Simulation summary

Within r2SCAN, LaRhIn2 in No. 63 is found to have a theoretical density of 8.43 g/cm3, a formation energy ΔEcp relative to the most competing phases of -47 meV atom⁻¹, a cohesion energy of 4.31 eV per atom and a density of states at the Fermi level of 0.40 per eV per atom.